DFT results

rMS-RPBEl predicts that ordered LaIn0.5Ga0.5 (No. 225) has a density of states within about 0.2 eV of the Fermi level of 0.545 states/eV per atom and a mean Fermi velocity of 3.911 10⁵ m/s.
HSEsol predicts that Ti2NbGe2Si4 (No. 21) has a density of states within about 0.2 eV of the Fermi level of 0.237 states/eV per atom.
optB86b-vdW gives Mo3AlGa2Sb3 (Fmm2) a density of states within about 0.2 eV of the Fermi level of 0.156 states/eV per atom.
PBEsol gives InGa2B2Bi5 (No. 160) a density of states within about 0.2 eV of the Fermi level of 0.191 states/eV per atom, a shear modulus (Hill average) of 20.88 GPa, a Young's modulus (Hill average) of 54.84 GPa, an elastic constant C11 of 73.55 GPa, an elastic constant C12 of 34.38 GPa and an elastic constant C13 of 32.58 GPa.